{"formula": "Fm-3m Au(100) on P42/mnm CoF2(110)", "xc": "r²SCAN+rVV10 with HSE06 band edges", "remark": "this method failed a lab check: a barrier's change between two metals on one substrate", "Schottky barrier height for electrons [eV]": 2.70, "Schottky barrier height for holes [eV]": 2.26}
{"formula": "Fd-3m TiW(110) [bcc (110)] on F-43m BP(110)", "xc": "r²SCAN+rVV10 with HSE06 band edges", "remark": "this method failed a lab check: a barrier's change between two metals on one substrate", "Schottky barrier height for electrons [eV]": 0.957, "Schottky barrier height for holes [eV]": 0.993}
{"formula": "P-6m2 NbN(10-10) contact on Fm-3m LiH(100), lattice match 2", "xc": "r²SCAN+rVV10 with HSE06 band edges", "remark": "this method failed a lab check: a barrier's change between two metals on one substrate", "Schottky barrier height for electrons [eV]": 3.52, "Schottky barrier height for holes [eV]": 0.442}
{"formula": "Fm-3m Co2FeAl(110) contact on Pm-3m SrTiO3(110)", "xc": "r²SCAN+rVV10 with HSE06 band edges", "remark": "this method failed a lab check: a barrier's change between two metals on one substrate", "Schottky barrier height for electrons [eV]": 0.197, "Schottky barrier height for holes [eV]": 3.14}
{"formula": "P63/mmc AuSn(10-11) contact on Pm-3m BaSnO3(100)", "xc": "r²SCAN+rVV10 with HSE06 band edges", "remark": "this method failed a lab check: a barrier's change between two metals on one substrate", "Schottky barrier height for electrons [eV]": 0.0173, "Schottky barrier height for holes [eV]": 2.57}
{"formula": "Pb-terminated PbTiO3(100) (tetragonal perovskite structure)/Ir(001) interface", "xc": "r²SCAN+rVV10 with HSE06 band edges", "Schottky barrier height for electrons [eV]": 1.63}
{"formula": "Fm-3m Pt(110) contact on F-43m SiGe(110), lattice match 2", "xc": "r²SCAN+rVV10 with HSE06 band edges", "remark": "this method failed a lab check: a barrier's change between two metals on one substrate", "Schottky barrier height for electrons [eV]": 0.877, "Schottky barrier height for holes [eV]": 0.131}
{"formula": "P63/mmc MnSb(10-10) on Fm-3m CaS(100)", "xc": "r²SCAN+rVV10 with HSE06 band edges", "remark": "this method failed a lab check: a barrier's change between two metals on one substrate", "Schottky barrier height for electrons [eV]": 1.80, "Schottky barrier height for holes [eV]": 1.60}
{"formula": "R-3c Ni3C(10-14) contact on I41/amd HfSiO4(101)", "xc": "r²SCAN+rVV10 with HSE06 band edges", "remark": "this method failed a lab check: a barrier's change between two metals on one substrate", "Schottky barrier height for electrons [eV]": 3.56, "Schottky barrier height for holes [eV]": 3.73}
{"formula": "P63/mmc Ru(10-10) contact on Fm-3m BaF2(110)", "xc": "r²SCAN+rVV10 with HSE06 band edges", "remark": "this method failed a lab check: a barrier's change between two metals on one substrate", "Schottky barrier height for electrons [eV]": 2.70, "Schottky barrier height for holes [eV]": 6.14}
{"formula": "interface between Os and SiGe(110)", "xc": "r²SCAN with HSE06 band edges", "Schottky barrier height for electrons [eV]": 0.538, "Schottky barrier height for holes [eV]": 0.496}
{"formula": "interface between Lu and InAs(001)", "xc": "r²SCAN with HSE06 band edges", "remark": "this method failed a lab check: a barrier's change between two contacts on one III–V crystal; this method failed a lab check: a barrier's change between two nitrides or other such compounds on Si or Ge", "Schottky barrier height for electrons [eV]": -0.692, "Schottky barrier height for holes [eV]": 0.942}